DFT results

According to r2SCAN+rVV10, wurtzite GaN in which Mg replaces 8.33% of the cations and O replaces 8.33% of the anions (cell and ions relaxed to zero stress, one Ga₄₄Mg₄N₄₄O₄ SQS cell, single ferroelectric domain) (remark: not checked against measurements) has a stiffness matrix element C11 of 341 GPa, a stiffness matrix element C12 of 133 GPa, a stiffness matrix element C13 of 99 GPa, a stiffness matrix element C33 of 368 GPa and a stiffness matrix element C44 of 90 GPa.
At the DFT (LDA) level, polar orthorhombic (Pca21) Hf₀.₂₅Zr₀.₇₅O₂ with Ce on 3.12% of the cation sites (unstressed, one Zr₂₄Hf₇CeO₆₄ special quasi-random structure, single-domain, long axis labelled 1, positive 3 along the polarization relative to the fluorite parent phase) (remark: not checked against measurements) shows a stiffness matrix element C11 of 403 GPa, a stiffness matrix element C22 of 396 GPa, a stiffness matrix element C33 of 375 GPa, a stiffness matrix element C23 of 135 GPa, a stiffness matrix element C13 of 131 GPa and a stiffness matrix element C12 of 168 GPa.
According to DFT-HSE06, calcium- and zirconium-codoped wurtzite GaN, with 12.5% and 12.5% of cation sites occupied, respectively (cell and ions relaxed to zero stress, one Ga₃₆Ca₆Zr₆N₄₈ SQS cell, single ferroelectric domain) (remark: not checked against measurements) has a stiffness matrix element C11 of 272 GPa, a stiffness matrix element C12 of 128 GPa, a stiffness matrix element C13 of 108 GPa, a stiffness matrix element C33 of 245 GPa and a stiffness matrix element C44 of 76 GPa.
According to DFT-r2SCAN, zinc- and silicon-codoped wurtzite AlN, with 8.33% and 8.33% of cation sites occupied, respectively ((0001)-oriented film at -1% biaxial strain, single Al₄₀Zn₄Si₄N₄₈ special quasirandom structure, monodomain) (remark: not checked against measurements) has a stiffness matrix element C11 of 414 GPa, a stiffness matrix element C12 of 151 GPa, a stiffness matrix element C13 of 107 GPa, a stiffness matrix element C33 of 407 GPa and a stiffness matrix element C44 of 113 GPa.
According to DFT (LDA), wurtzite AlN with Ca on 8.33% of the cation sites and Hf on 8.33% of the cation sites ((0001) film at +2% biaxial strain, one quasi-random Al40Ca4Hf4N48 cell, single domain) (remark: not checked against measurements) has a stiffness matrix element C11 of 302 GPa, a stiffness matrix element C12 of 125 GPa, a stiffness matrix element C13 of 119 GPa, a stiffness matrix element C33 of 225 GPa and a stiffness matrix element C44 of 107 GPa.
According to DFT-PBEsol, beryllium- and titanium-codoped wurtzite GaN, with 4.17% and 4.17% of cation sites occupied, respectively (cell and ions relaxed to zero stress, one Ga₄₄Be₂Ti₂N₄₈ SQS cell, single ferroelectric domain) (remark: not checked against measurements) has a stiffness matrix element C11 of 336 GPa, a stiffness matrix element C12 of 128 GPa, a stiffness matrix element C13 of 97 GPa, a stiffness matrix element C33 of 368 GPa and a stiffness matrix element C44 of 89 GPa.
At the DFT (LDA) level, polar orthorhombic (Pca21) Hf0.25Zr0.75O2 with Y on 12.5% of the cation sites and compensating vacancies on 3.12% of the O sites (stress-free, one quasi-random Zr21Hf7Y4O62 cell, single domain, axis 1 the long one and 3 along the polarization as counted from fluorite) (remark: not checked against measurements; a more distorted form of the stress-free polar phase is lower) shows a stiffness matrix element C11 of 349 GPa, a stiffness matrix element C22 of 392 GPa, a stiffness matrix element C33 of 372 GPa, a stiffness matrix element C23 of 142 GPa, a stiffness matrix element C13 of 124 GPa and a stiffness matrix element C12 of 158 GPa.
At the DFT-r2SCAN level, Pca2_1 ZrO₂:(Gd,Ti) with 6.25% Gd and 3.12% Ti on the cation sublattice and 1.56% charge-compensating V_O on the O sublattice (unstressed, one Zr₂₉Gd₂TiO₆₃ special quasi-random structure, single-domain, long axis labelled 1, positive 3 along the polarization relative to the fluorite parent phase) (remark: not checked against measurements) shows a stiffness matrix element C11 of 286 GPa, a stiffness matrix element C22 of 359 GPa, a stiffness matrix element C33 of 365 GPa, a stiffness matrix element C23 of 115 GPa, a stiffness matrix element C13 of 83 GPa and a stiffness matrix element C12 of 107 GPa.
At the r2SCAN+rVV10 level, lithium- and hafnium-codoped wurtzite GaN, with 4.17% and 8.33% of cation sites occupied, respectively (cell and ions relaxed to zero stress, one Ga₄₂Hf₄Li₂N₄₈ SQS cell, single ferroelectric domain) (remark: not checked against measurements) shows a stiffness matrix element C11 of 321 GPa, a stiffness matrix element C12 of 130 GPa, a stiffness matrix element C13 of 105 GPa, a stiffness matrix element C33 of 336 GPa and a stiffness matrix element C44 of 86 GPa.
At the DFT-r2SCAN level, w-AlN:B with B at 16.7% of cation sites ((0001)-oriented film at -2% biaxial strain, single Al₄₀B₈N₄₈ special quasirandom structure, monodomain) (remark: not checked against measurements; linear only in small strains) shows a stiffness matrix element C11 of 484 GPa, a stiffness matrix element C12 of 177 GPa, a stiffness matrix element C13 of 108 GPa, a stiffness matrix element C33 of 371 GPa and a stiffness matrix element C44 of 124 GPa.
At the DFT-r2SCAN level, V-doped polar orthorhombic (Pca2_1) Hf₀.₅Zr₀.₅O₂ with V on 12.5% of the cation sites and compensating vacancies on 3.12% of the cation sites (unstressed, one Zr₁₄Hf₁₃V₄O₆₄ special quasi-random structure, single-domain, long axis labelled 1, positive 3 along the polarization relative to the fluorite parent phase) (remark: not checked against measurements; the polar phase is strongly distorted) shows a stiffness matrix element C11 of 172 GPa, a stiffness matrix element C22 of 309 GPa, a stiffness matrix element C33 of 280 GPa, a stiffness matrix element C23 of 106 GPa, a stiffness matrix element C13 of 32 GPa and a stiffness matrix element C12 of 85 GPa.
According to DFT-r2SCAN, zinc- and zirconium-codoped wurtzite AlN, with 8.33% and 8.33% of cation sites occupied, respectively ((0001)-oriented film at +2% biaxial strain, single Al₄₀Zn₄Zr₄N₄₈ special quasirandom structure, monodomain) (remark: not checked against measurements) has a stiffness matrix element C11 of 328 GPa, a stiffness matrix element C12 of 116 GPa, a stiffness matrix element C13 of 110 GPa, a stiffness matrix element C33 of 270 GPa and a stiffness matrix element C44 of 114 GPa.
At the DFT (LDA) level, polar orthorhombic (Pca21) HfO2 with La on 6.25% of the cation sites, Sc on 6.25% of the cation sites and compensating vacancies on 3.12% of the O sites (stress-free, one quasi-random Hf28La2Sc2O62 cell, single domain, axis 1 the long one and 3 along the polarization as counted from fluorite) (remark: not checked against measurements) shows a stiffness matrix element C11 of 376 GPa, a stiffness matrix element C22 of 362 GPa, a stiffness matrix element C33 of 368 GPa, a stiffness matrix element C23 of 123 GPa, a stiffness matrix element C13 of 124 GPa and a stiffness matrix element C12 of 150 GPa.
According to DFT (LDA), zinc- and niobium-codoped wurtzite GaN, with 25% and 12.5% of cation sites occupied, respectively (cell and ions relaxed to zero stress, one Ga₃₀Zn₁₂Nb₆N₄₈ SQS cell, single ferroelectric domain) (remark: not checked against measurements) has a stiffness matrix element C11 of 300 GPa, a stiffness matrix element C12 of 137 GPa, a stiffness matrix element C13 of 112 GPa, a stiffness matrix element C33 of 304 GPa and a stiffness matrix element C44 of 73 GPa.
According to DFT (LDA), ZrO₂, polar orthorhombic phase (Pca21) (biaxially strained (-2%) (101) film, monodomain state, direction 1 the long axis and direction 3 the polar axis, with P measured from fluorite) (remark: not checked against measurements) has a stiffness matrix element C11 of 440 GPa, a stiffness matrix element C22 of 378 GPa, a stiffness matrix element C33 of 367 GPa, a stiffness matrix element C23 of 134 GPa, a stiffness matrix element C13 of 145 GPa and a stiffness matrix element C12 of 198 GPa.
At the DFT (LDA) level, polar orthorhombic (Pca21) Hf0.5Zr0.5O2 with Si on 6.25% of the cation sites (stress-free, one quasi-random Hf15Zr15Si2O64 cell, single domain, axis 1 the long one and 3 along the polarization as counted from fluorite) (remark: not checked against measurements) shows a stiffness matrix element C11 of 328 GPa, a stiffness matrix element C22 of 351 GPa, a stiffness matrix element C33 of 369 GPa, a stiffness matrix element C23 of 112 GPa, a stiffness matrix element C13 of 101 GPa and a stiffness matrix element C12 of 118 GPa.
At the DFT-r2SCAN level, wurtzite GaN with Mg on 8.33% of the cation sites and Hf on 8.33% of the cation sites ((0001) film at -2% biaxial strain, one quasi-random Ga40Mg4Hf4N48 cell, single domain) (remark: not checked against measurements) shows a stiffness matrix element C11 of 349 GPa, a stiffness matrix element C12 of 157 GPa, a stiffness matrix element C13 of 112 GPa, a stiffness matrix element C33 of 361 GPa and a stiffness matrix element C44 of 80 GPa.
According to DFT (LDA), Pca2_1 Hf₀.₅Zr₀.₅O₂:(Al,Sc) with 3.12% Al and 3.12% Sc on the cation sublattice and 1.56% charge-compensating V_O on the O sublattice (unstressed, one Hf₁₅Zr₁₅AlScO₆₃ special quasi-random structure, single-domain, long axis labelled 1, positive 3 along the polarization relative to the fluorite parent phase) (remark: not checked against measurements) has a stiffness matrix element C11 of 376 GPa, a stiffness matrix element C22 of 393 GPa, a stiffness matrix element C33 of 390 GPa, a stiffness matrix element C23 of 134 GPa, a stiffness matrix element C13 of 121 GPa and a stiffness matrix element C12 of 153 GPa.
At the r2SCAN+rVV10 level, strontium- and tin-codoped wurtzite AlN, with 12.5% and 12.5% of cation sites occupied, respectively (cell and ions relaxed to zero stress, one Al₃₆Sr₆Sn₆N₄₈ SQS cell, single ferroelectric domain) (remark: not checked against measurements) shows a stiffness matrix element C11 of 290 GPa, a stiffness matrix element C12 of 122 GPa, a stiffness matrix element C13 of 99 GPa, a stiffness matrix element C33 of 290 GPa and a stiffness matrix element C44 of 82 GPa.
According to DFT-PBEsol, ZnO (wurtzite) ((0001) thin film under 0% epitaxial strain, equal biaxial, single domain) (remark: not checked against measurements) has a stiffness matrix element C11 of 203 GPa, a stiffness matrix element C12 of 124 GPa, a stiffness matrix element C13 of 110 GPa, a stiffness matrix element C33 of 217 GPa and a stiffness matrix element C44 of 36 GPa.
At the DFT-r2SCAN level, w-GaN:Lu with Lu at 16.7% of cation sites ((0001)-oriented film at +1% biaxial strain, single Ga₄₀Lu₈N₄₈ special quasirandom structure, monodomain) (remark: not checked against measurements) shows a stiffness matrix element C11 of 288 GPa, a stiffness matrix element C12 of 121 GPa, a stiffness matrix element C13 of 107 GPa, a stiffness matrix element C33 of 276 GPa and a stiffness matrix element C44 of 85 GPa.
At the r2SCAN+rVV10 level, cation-deficient wurtzite GaN with 4.17% of cation sites vacant to compensate Ti on 12.5% of cation sites (cell and ions relaxed to zero stress, one Ga₄₀Ti₆N₄₈ SQS cell, single ferroelectric domain) (remark: not checked against measurements) shows a stiffness matrix element C11 of 317 GPa, a stiffness matrix element C12 of 130 GPa, a stiffness matrix element C13 of 101 GPa, a stiffness matrix element C33 of 320 GPa and a stiffness matrix element C44 of 83 GPa.
According to DFT (LDA), Gd-doped polar orthorhombic HfO₂ (Pca2₁) with Gd on 6.25% of cation sites and charge-compensating vacancies on 1.56% of O sites (Hf₃₀Gd₂O₆₃ SQS (one configuration), (001) film, in-plane strain -3% biaxial, single domain, long axis labelled 1, polarization axis labelled 3 with its sense taken from the fluorite parent) (remark: not checked against measurements) has a stiffness matrix element C11 of 474 GPa, a stiffness matrix element C22 of 395 GPa, a stiffness matrix element C33 of 437 GPa, a stiffness matrix element C23 of 162 GPa, a stiffness matrix element C13 of 166 GPa and a stiffness matrix element C12 of 226 GPa.
According to r2SCAN+rVV10, polar orthorhombic (Pca21) HfO2 with Sr on 6.25% of the cation sites and compensating vacancies on 3.12% of the O sites ((111) film at +2% biaxial strain, one quasi-random Hf30Sr2O62 cell, single domain, axis 1 the long one and 3 along the polarization as counted from fluorite) (remark: not checked against measurements; the polar phase is strongly distorted) has a stiffness matrix element C11 of 300 GPa, a stiffness matrix element C22 of 366 GPa, a stiffness matrix element C33 of 381 GPa, a stiffness matrix element C23 of 115 GPa, a stiffness matrix element C13 of 92 GPa and a stiffness matrix element C12 of 108 GPa.